Calculated properties

When Cd2MgZnTe4 (I-4) is calculated with PBEsol, the excess enthalpy over a mechanical mixture of I-42d CdZnTe2 and I-42d CdMgTe2 is 4.002 meV atom⁻¹.